| Formula | Symmetry | System | Functional | Near-Fermi-level density of states (DOS, window half-width ≈ 0.2 eV) [states/eV per atom] |
|---|---|---|---|---|
| hexagonal Cd<sub>4</sub>CuP<sub>3</sub> | P-6m2, #187 | at p = 1 GPa | DFT (PBE) | 0.308 |